First-principles data

According to DFT-PBEsol, a neutral Vac_Si center (site 2 of 4) in GeSi2N4 in Pm (42-atom supercell, elemental reference states) has a defect formation enthalpy ΔH_f of 11.8 eV.

At the DFT-r2SCAN level, a neutral H_i center in AlB2-type titanium diboride (24-atom simulation cell, Ti-rich chemical potentials) shows a defect formation enthalpy ΔH_f of 1.6 eV.

According to rev-vdW-DF2, a neutral Bi_Pd center in tetragonal Bi2Pd (in-plane strain: -1.2% biaxial, plane: (001), cell size: 27 atoms, μ_Bi at the Bi-rich limit) (remark: doubtful) has a defect formation enthalpy ΔH_f of 2.1 eV.

At the SevenNet-0 (machine-learned potential) level, a neutral Vac_Al center in AlTaN2O in Cc (40-atom supercell, elemental reference states) shows a defect formation enthalpy ΔH_f of 9.5 eV.